Calculations on the gas-phase dissociative electron attachment e⁻ + SiMe3(NHSiMe3) → SiMe2(NHSiMe3) + CH3⁻ with B2GP-PLYP-D3(BJ)//ωB97X-D3(BJ) (remark: not checked against measurements) yield a thermochemical onset at 0 K of 3.89 eV.